DFT results

## amorphous SiO2 with 4.1 OH per nm², reaction O-H* + Hf(NMe2)4 → O-Hf(NMe2)3* + HNMe2 (Hf(NMe2)4 = tetrakis(dimethylamido)hafnium) at a full inhibitor layer of CF3COOH (bound by CF3COOH + OH* → C2O2F3* + H2O; 3.4 per nm²), 1.45 nm² cell
r2SCAN+rVV10 results
remark: not checked against measurements; from a constrained structure, not a true saddle; one patch of a glass that a learned potential made; the slab has a lower form
transition-state level, with the zero of energy at the separated reactants: -0.09 eV
activation barrier from the adsorbed state: 0.57 eV